- PtRe2Se2Te4 (space group P-6m2): HSE06 net magnetic moment μ 0.25 Bohr magnetons per atom